Computed values

Task: estimate the r2SCAN, harmonic result for Ta2Ru4CuGe [P4/mmm] (element: Ge).
Answer: 1D u_rms(Ge) at 298 K (r2SCAN) 0.065 Å

Q: What does r2SCAN, harmonic give for Tb11CdAuGe11O42 [P-3m1] (element: Ge)?
A: The 1D u_rms(Ge) at 298 K (r2SCAN) is 0.052 Å.